compound & system & method & remark & result \\
\hline
a free-standing (110) film of 6 cation layers cut from rutile (P42/mnm) SnO2 & 2×1 cell, bare, doped with 2 In for Sn and 1 O vacancy per 43 Å² cell, dopants in the outermost cation layer & r2SCAN+rVV10 & not checked against measurements & mean change on doping in the bond vectors of cation layer 1 (counted from the face near the dopants) 0.41 Å; mean change on doping in the bond vectors of cation layer 2 (counted from the face near the dopants) 0.05 Å; mean change on doping in the bond vectors of cation layer 3 (counted from the face near the dopants) 0.02 Å; mean change on doping in the bond vectors of cation layer 4 (counted from the face near the dopants) 0.01 Å; mean change on doping in the bond vectors of cation layer 5 (counted from the face near the dopants) 0.01 Å; mean change on doping in the bond vectors of cation layer 6 (counted from the face near the dopants) 0.01 Å \\
free-standing (101) slab of tetragonal (P42/nmc) HfO$_2$ with 6 cation layers & indexed using lattice parameters 3.6, 3.6 and 5.2 Å, nothing adsorbed, 1 Be-for-Hf substitution(s) with 1 O vacancy per 45 Å² cell, dopants at the film center & r2SCAN+rVV10 & not checked against measurements; the doped film is only metastable & mean change on doping in the bond vectors of cation layer 1 (counted from the surface, mean of both faces) 0.19 Å; mean change on doping in the bond vectors of cation layer 2 (counted from the surface, mean of both faces) 0.29 Å; mean change on doping in the bond vectors of cation layer 3 (counted from the surface, mean of both faces) 0.31 Å \\
a free-standing (010) film of 6 cation layers cut from polar orthorhombic (Pca21) ZrO2 & polar axis c, 2×1 cell, bare, doped with 1 Al for Zr and 1 interstitial H per 54 Å² cell, dopants in the middle layers & r2SCAN+rVV10 & not checked against measurements & mean change on doping in the bond vectors of cation layer 1 (counted from the surface, mean of both faces) 0.14 Å; mean change on doping in the bond vectors of cation layer 2 (counted from the surface, mean of both faces) 0.29 Å; mean change on doping in the bond vectors of cation layer 3 (counted from the surface, mean of both faces) 0.42 Å \\
m-Hf$_{0.5}$Zr$_{0.5}$O$_2$ ($\bar{1}$11) slab in vacuum (P21/c, 6 cation layers) & Hf and Zr in alternate planes, bare, doped with 1 Ge for Hf per 44 Å² cell, dopants in the middle layers & r2SCAN+rVV10 & not checked against measurements & mean change on doping in the bond vectors of cation layer 1 (counted from the surface, mean of both faces) 0.04 Å; mean change on doping in the bond vectors of cation layer 2 (counted from the surface, mean of both faces) 0.07 Å; mean change on doping in the bond vectors of cation layer 3 (counted from the surface, mean of both faces) 0.17 Å \\
polar o-phase (Pca21) ZrO$_2$ (001) film with 6 layers of metal ions and vacuum on both sides & polar axis along c, 1×2 supercell, positive face with 2 added OH⁻ and negative face with 2 added H⁺, 1 substitutional Sn on Zr per 53 Å² cell, dopants in the middle layers & r2SCAN+rVV10 & not checked against measurements & mean change on doping in the bond vectors of cation layer 1 (counted from the polarization's positive face) 0.02 Å; mean change on doping in the bond vectors of cation layer 2 (counted from the polarization's positive face) 0.04 Å; mean change on doping in the bond vectors of cation layer 3 (counted from the polarization's positive face) 0.08 Å; mean change on doping in the bond vectors of cation layer 4 (counted from the polarization's positive face) 0.03 Å; mean change on doping in the bond vectors of cation layer 5 (counted from the polarization's positive face) 0.02 Å; mean change on doping in the bond vectors of cation layer 6 (counted from the polarization's positive face) 0.01 Å \\
polar o-phase (Pca21) Hf$_{0.5}$Zr$_{0.5}$O$_2$ (111) film with 6 layers of metal ions and vacuum on both sides & polar axis c, Hf and Zr in alternate planes, with 1 × (OH⁻ added on the positive face and H⁺ added on the negative face), doped with 2 La for Hf and 1 O vacancy per 45 Å² cell, dopants in the outermost cation layer at the polarization's positive face & r2SCAN+rVV10 & not checked against measurements & mean change on doping in the bond vectors of cation layer 1 (counted from the polarization's positive face) 0.52 Å; mean change on doping in the bond vectors of cation layer 2 (counted from the polarization's positive face) 0.12 Å; mean change on doping in the bond vectors of cation layer 3 (counted from the polarization's positive face) 0.03 Å; mean change on doping in the bond vectors of cation layer 4 (counted from the polarization's positive face) 0.01 Å; mean change on doping in the bond vectors of cation layer 5 (counted from the polarization's positive face) 0.00 Å; mean change on doping in the bond vectors of cation layer 6 (counted from the polarization's positive face) 0.00 Å \\
free-standing (101) slab of tetragonal (P42/nmc) HfO$_2$ with 6 cation layers & indices based on a 3.6 × 3.6 × 5.2 Å cell, adsorbate-free, 1 Zr on the Hf sublattice per 45 Å² cell, dopants in the innermost layers & r2SCAN+rVV10 & not checked against measurements; the doped film is only metastable & mean change on doping in the bond vectors of cation layer 1 (counted from the surface, mean of both faces) 0.01 Å; mean change on doping in the bond vectors of cation layer 2 (counted from the surface, mean of both faces) 0.00 Å; mean change on doping in the bond vectors of cation layer 3 (counted from the surface, mean of both faces) 0.01 Å \\
a free-standing (-111) film of 6 cation layers cut from monoclinic (P21/c) ZrO2 & bare, doped with 1 La for Zr and 1 F for O per 44 Å² cell, dopants in the second cation layer & r2SCAN+rVV10 & not checked against measurements & mean change on doping in the bond vectors of cation layer 1 (counted from the face near the dopants) 0.10 Å; mean change on doping in the bond vectors of cation layer 2 (counted from the face near the dopants) 0.25 Å; mean change on doping in the bond vectors of cation layer 3 (counted from the face near the dopants) 0.10 Å; mean change on doping in the bond vectors of cation layer 4 (counted from the face near the dopants) 0.03 Å; mean change on doping in the bond vectors of cation layer 5 (counted from the face near the dopants) 0.01 Å; mean change on doping in the bond vectors of cation layer 6 (counted from the face near the dopants) 0.01 Å \\
a free-standing (-111) film of 6 cation layers cut from monoclinic (P21/c) HfO2 & bare, doped with 2 In for Hf and 1 O vacancy per 44 Å² cell, dopants in the outermost cation layer & r2SCAN+rVV10 & not checked against measurements & mean change on doping in the bond vectors of cation layer 1 (counted from the face near the dopants) 0.40 Å; mean change on doping in the bond vectors of cation layer 2 (counted from the face near the dopants) 0.07 Å; mean change on doping in the bond vectors of cation layer 3 (counted from the face near the dopants) 0.02 Å; mean change on doping in the bond vectors of cation layer 4 (counted from the face near the dopants) 0.01 Å; mean change on doping in the bond vectors of cation layer 5 (counted from the face near the dopants) 0.01 Å; mean change on doping in the bond vectors of cation layer 6 (counted from the face near the dopants) 0.01 Å \\
free-standing (101) slab of tetragonal (P42/nmc) ZrO$_2$ with 6 cation layers & indices based on a 3.6 × 3.6 × 5.2 Å cell, adsorbate-free, 1 Ge on the Zr sublattice per 45 Å² cell, dopants in the second cation plane from the surface & r2SCAN+rVV10 & not checked against measurements & mean change on doping in the bond vectors of cation layer 1 (counted from the face near the dopants) 0.21 Å; mean change on doping in the bond vectors of cation layer 2 (counted from the face near the dopants) 0.25 Å; mean change on doping in the bond vectors of cation layer 3 (counted from the face near the dopants) 0.16 Å; mean change on doping in the bond vectors of cation layer 4 (counted from the face near the dopants) 0.06 Å; mean change on doping in the bond vectors of cation layer 5 (counted from the face near the dopants) 0.03 Å; mean change on doping in the bond vectors of cation layer 6 (counted from the face near the dopants) 0.03 Å \\
m-ZrO$_2$ ($\bar{1}$11) slab in vacuum (P21/c, 6 cation layers) & with 2 H2O taken up on each face, doped with 1 Ti for Zr per 44 Å² cell, dopants in the middle layers & r2SCAN+rVV10 & not checked against measurements & mean change on doping in the bond vectors of cation layer 1 (counted from the surface, mean of both faces) 0.02 Å; mean change on doping in the bond vectors of cation layer 2 (counted from the surface, mean of both faces) 0.03 Å; mean change on doping in the bond vectors of cation layer 3 (counted from the surface, mean of both faces) 0.07 Å \\
a free-standing (100) film of 6 cation layers cut from polar orthorhombic (Pca21) ZrO2 & polar axis c, 1×2 cell, bare, doped with 1 Y for Zr and 1 interstitial H per 51 Å² cell, dopants in the outermost cation layer & r2SCAN+rVV10 & not checked against measurements; the doped film is only metastable & mean change on doping in the bond vectors of cation layer 1 (counted from the face near the dopants) 0.17 Å; mean change on doping in the bond vectors of cation layer 2 (counted from the face near the dopants) 0.07 Å; mean change on doping in the bond vectors of cation layer 3 (counted from the face near the dopants) 0.02 Å; mean change on doping in the bond vectors of cation layer 4 (counted from the face near the dopants) 0.01 Å; mean change on doping in the bond vectors of cation layer 5 (counted from the face near the dopants) 0.01 Å; mean change on doping in the bond vectors of cation layer 6 (counted from the face near the dopants) 0.00 Å \\
polar o-phase (Pca21) HfO$_2$ (100) film with 6 layers of metal ions and vacuum on both sides & c-axis polarization, clean 1×2 cell, 1 substitutional Ba on Hf and 1 O vacancy per 51 Å² cell, dopants at mid-thickness & r2SCAN+rVV10 & not checked against measurements & mean change on doping in the bond vectors of cation layer 1 (counted from the surface, mean of both faces) 0.08 Å; mean change on doping in the bond vectors of cation layer 2 (counted from the surface, mean of both faces) 0.16 Å; mean change on doping in the bond vectors of cation layer 3 (counted from the surface, mean of both faces) 0.28 Å \\
polar o-phase (Pca21) Hf$_{0.5}$Zr$_{0.5}$O$_2$ (111) film with 6 layers of metal ions and vacuum on both sides & polar axis c, Hf and Zr in alternate planes, with 1 × (OH⁻ added on the positive face and H⁺ added on the negative face), doped with 1 Si for Hf per 45 Å² cell, dopants in the outermost cation layer at the polarization's positive face & r2SCAN+rVV10 & not checked against measurements & mean change on doping in the bond vectors of cation layer 1 (counted from the polarization's positive face) 0.71 Å; mean change on doping in the bond vectors of cation layer 2 (counted from the polarization's positive face) 0.19 Å; mean change on doping in the bond vectors of cation layer 3 (counted from the polarization's positive face) 0.06 Å; mean change on doping in the bond vectors of cation layer 4 (counted from the polarization's positive face) 0.02 Å; mean change on doping in the bond vectors of cation layer 5 (counted from the polarization's positive face) 0.01 Å; mean change on doping in the bond vectors of cation layer 6 (counted from the polarization's positive face) 0.00 Å \\
a free-standing (101) film of 6 cation layers cut from tetragonal (P42/nmc) ZrO2 & indexed on a 3.6 × 3.6 × 5.2 Å cell, with 2 H2O taken up on each face, doped with 2 Gd for Zr and 1 O vacancy per 45 Å² cell, dopants in the second cation layer & r2SCAN+rVV10 & not checked against measurements; includes a lasting rearrangement of the host & mean change on doping in the bond vectors of cation layer 1 (counted from the face near the dopants) 0.68 Å; mean change on doping in the bond vectors of cation layer 2 (counted from the face near the dopants) 0.42 Å; mean change on doping in the bond vectors of cation layer 3 (counted from the face near the dopants) 0.10 Å; mean change on doping in the bond vectors of cation layer 4 (counted from the face near the dopants) 0.04 Å; mean change on doping in the bond vectors of cation layer 5 (counted from the face near the dopants) 0.02 Å; mean change on doping in the bond vectors of cation layer 6 (counted from the face near the dopants) 0.01 Å \\
antipolar o-HfO$_2$ (001) film (Pbca, freestanding, 6 cation layers thick) & indexed using lattice parameters 10.0, 5.2 and 5.0 Å, nothing adsorbed, 2 La-for-Hf substitution(s) with 1 O vacancy per 52 Å² cell, dopants at the film center & r2SCAN+rVV10 & not checked against measurements & mean change on doping in the bond vectors of cation layer 1 (counted from the surface, mean of both faces) 0.05 Å; mean change on doping in the bond vectors of cation layer 2 (counted from the surface, mean of both faces) 0.16 Å; mean change on doping in the bond vectors of cation layer 3 (counted from the surface, mean of both faces) 0.31 Å \\
polar o-phase (Pca21) ZrO$_2$ (001) film with 6 layers of metal ions and vacuum on both sides & polar axis [001], (1×2) surface cell of 53 Å² with 2 × (OH⁻ adsorbed on the P+ surface, H⁺ on the P− surface) and 1 Sr_Zr + 1 V_O, dopants at the slab center & r2SCAN+rVV10 & not checked against measurements & mean change on doping in the bond vectors of cation layer 1 (counted from the polarization's positive face) 0.03 Å; mean change on doping in the bond vectors of cation layer 2 (counted from the polarization's positive face) 0.05 Å; mean change on doping in the bond vectors of cation layer 3 (counted from the polarization's positive face) 0.19 Å; mean change on doping in the bond vectors of cation layer 4 (counted from the polarization's positive face) 0.40 Å; mean change on doping in the bond vectors of cation layer 5 (counted from the polarization's positive face) 0.52 Å; mean change on doping in the bond vectors of cation layer 6 (counted from the polarization's positive face) 0.48 Å \\
a free-standing (101) film of 6 cation layers cut from tetragonal (P42/nmc) HfO2 & indexed on a 3.6 × 3.6 × 5.2 Å cell, bare, doped with 1 Si for Hf per 45 Å² cell, dopants in the outermost cation layer & r2SCAN+rVV10 & not checked against measurements; the doped film is only metastable & mean change on doping in the bond vectors of cation layer 1 (counted from the face near the dopants) 0.79 Å; mean change on doping in the bond vectors of cation layer 2 (counted from the face near the dopants) 0.34 Å; mean change on doping in the bond vectors of cation layer 3 (counted from the face near the dopants) 0.15 Å; mean change on doping in the bond vectors of cation layer 4 (counted from the face near the dopants) 0.05 Å; mean change on doping in the bond vectors of cation layer 5 (counted from the face near the dopants) 0.02 Å; mean change on doping in the bond vectors of cation layer 6 (counted from the face near the dopants) 0.01 Å \\